Simulation summary

F on O's site in amorphous InGaZnO4 (cooled at 270 K/ps), at an O site originally bonded to Zn at 1.89 Å, Zn at 1.95 Å, Zn at 2.10 Å, In at 2.17 Å by HSE06 (relaxed in HSE06) (remark: a learned potential made the glass; not checked against measurements; one site in one model) → reaction energy of filling the O vacancy (negative if favourable) (from ½F2, charge 0 when empty and +1 when filled, Fermi level at the conduction band minimum) -3.75 eV, reaction energy of filling the O vacancy (negative if favourable) (from ½F2, charge +2 when empty and +1 when filled, Fermi level at the conduction band minimum) -4.46 eV